Task: estimate the GGA-PBEsol result for cubic perovskite MoBaO3 [No. 221].
Answer: density of states within about 0.2 eV of the Fermi level 0.365 states/eV per atom

Q: What does OFR2 give for TiIr4Al5 [P4/mmm]?
A: The density of states within about 0.2 eV of the Fermi level is 0.295 states/eV per atom.